trigonal Al2AsSb (11-20) surface in P3m1, 10.4 Å film; PBE+D3 (remark: doubtful: it includes the strain energy of another functional's geometry); E_surf: 0.64 J m-2
hexagonal InGaS2 in P6_3mc, two-dimensional (2D) nanosheet, 1 layer; r²SCAN+D3(BJ) (remark: doubtful); ionization potential: 6.87 eV
In3GaSe4 in Pm, sheet, 1 layer; PBE0@PBE; computed VBM–CBM gap: 2.98 eV
BiSbTe3, two-dimensional (2D) nanosheet; PBE (remark: doubtful); ionization potential: 5.20 eV